Formula & Space group & Case & Method & Remark & Result \\
\hline
Li$_2$Cl$_3$ & R$\bar{3}$c & lattice parameters set to Ag$_2$Cl$_3$ values & PBEsol & - & DOS near E$_F$ (about ±0.2 eV) 1.397 states/eV per atom \\
W$_2$MoTe$_6$ & - & freestanding sheet & PBEsol & - & lattice parameter along the a axis 6.054 Å; average nearest-neighbor distance ⟨d$_{NN}$⟩ 2.708 Å; thickness excluding van der Waals radii 3.620 Å \\
BaSrZr2O6 & Pmm2 & - & PW91 & doubtful & harmonic mean of the directional hole effective masses 1.378 m0 \\
NaInO & P4/mmm & (001) in-plane biaxial strain of +2% & PBEsol & - & DOS near E$_F$ (about ±0.2 eV) 0.220 states/eV per atom; average band velocity magnitude at E$_F$ 5.624 10⁵ m/s; E$_{strained}$ − E$_{unstrained}$ 3.186 meV per atom; average in-plane stress (tensile positive) 1.622 GPa \\
Mn2AsCl & P4mm & +4.5% shear strain between [110] and [001] & rev-vdW-DF2 & - & DOS near E$_F$ (about ±0.4 eV) 0.371 states/eV per atom; largest local spin magnetic moment μ$_{spin}$ 3.451 μ_B; E$_{strained}$ − E$_{unstrained}$ 1.814 meV per atom; shearing stress 0.647 GPa \\
Al$_3$GaP$_2$As$_2$ & P3m1 & - & optB88-vdW & - & average electron effective mass 0.12 m0 \\
MnCoB$_2$ & Amm2 & - & SevenNet-l3i5 (machine-learned potential) & - & V/N 7.9 Å3/atom \\
WNbS2Te2 & P-6m2 & - & rev-vdW-DF2 & - & V/N 22.3 Å3/atom \\
GaNaS$_2$ & P$\bar{6}$m2 & - & LDA & - & DOS near E$_F$ (about ±0.2 eV) 0.552 states/eV per atom \\
Na2SnPbI6 & P4/mmm & at 6 GPa & PBEsol & - & lowest zone-centre optic mode frequency (negative when imaginary) -82.95 cm^-1 \\
ordered Si$_{0.5}$Sn$_{0.5}$ & Fm$\bar{3}$m & (001) in-plane biaxial strain of -1.5% & PBE & - & mass density 5.552 g/cm^3; average nearest-neighbor distance ⟨d$_{NN}$⟩ 2.784 Å; shortest Si–neighbor distance in the first coordination shell 2.784 Å; distance from Si to its farthest first-shell neighbor 2.832 Å; relative change in the (001) interplanar spacing 0.182 % \\
CSiO$_4$ & I$\bar{4}$ & - & PBE & - & lowest zone-centre optic mode frequency (negative when imaginary) 220.5 cm^-1 \\